Calculated properties

compound; symmetry; theory; optical birefringence from the HSE06 hybrid functional; refractive index n (HSE06); measured
K₂PdS₂; No. 71; HSE06, on the structure from r²SCAN+rVV10, of the electrons alone, at long wavelengths; 0.876; 2.228; -
AlF3; Pm-3m; HSE06, on the structure from r²SCAN, of the electrons alone, at long wavelengths; 0.000; 1.354; AlF3 (triclinic): refractive index 1.38 (at 589 nm)
MgInGaO₄; No. 160; HSE06, on the structure from r²SCAN, of the electrons alone, at long wavelengths; 0.056; 1.871; -
chalcopyrite silver aluminum ditelluride; -; HSE06, on the structure from r²SCAN+rVV10, of the electrons alone, at long wavelengths; 0.028; 2.682; -